[SevenNet-0 (machine-learned potential)] LaReSi2 (No. 63) (remark: without LO-TO splitting): top zone-centre optical mode = 310 cm-1
[r2SCAN] Ca2Rh3Cu (No. 166) (remark: without LO-TO splitting): top zone-centre optical mode = 256 cm-1